DFT results

HSE06 on r²SCAN geometries predicts that an H atom (neighbours Ga at 1.55 Å (which has 3 O); nearest O at 2.72 and 2.72 Å) at an O vacancy holding one H (charge -1; as H on metal; the missing O was bonded to 2 Ga and 1 Zn; nearest metals Ga at 2.0 Å, Ga at 2.2 Å, In at 2.6 Å, Zn at 2.6 Å and Ga at 3.3 Å) in InGaZnO4 (amorphous, low density, 5.24 g/cm³) (remark: such values missed their lab check, which had only other elements; a learned potential made the glass; it may ionize in a larger cell; metals trap two of the electrons, and in HSE06 such forms are almost never as stable as charge +1) has a quadrupole coupling C_Q of ²H of 0.081 MHz and a field-gradient asymmetry η of 0.03.